Simulation summary

formula	symmetry	system	theory	result
Zr3O	#167	-	r2SCAN	electronic density of states at the Fermi level N(EF) 0.325 states/eV per atom
hafnium orthosilicate	#69	+2.4% biaxial strain in the (100) plane, other dimensions held	PBEsol	CBM effective mass 0.83 mₑ
PbSrTi2O6	#225	+1% uniaxial strain along [001]	PET-MAD-S 1.6+D3(BJ) (machine-learned potential)	E_strain 0.962 meV/atom; uniaxial stress σ (positive in tension) 2.546 GPa
Ta2PdSe6	-	sheet, -1.6% uniaxial strain in its plane, at right angles to a shortest lattice vector	PBEsol	resulting in-plane strain in the transverse direction 0.207 %
Zn2Mn3SbO8	#186	-	PBE+U	V/N 12 Å³ per atom
NaFeSn2O6	C2/c	spins ferromagnetic	r2SCAN	total magnetic moment per atom 0.5 μB/atom
Sc2GeSb2Se7	#164	+1.5% biaxial strain in the (0001) plane	rev-vdW-DF2	unit-cell edge length a 4.014 Å; cell parameter along the c axis 22.15 Å; theoretical density 5.151 g/cm3; average nearest-neighbour interatomic distance 2.775 Å; shortest Sc–X distance (X in the first shell) 2.639 Å; longest Sc bond length in the first coordination shell 2.898 Å
scheelite-type samarium(III) arsenate	-	-2.4% uniaxial strain along [100]	PBEsol	V/N 12 Å³ per atom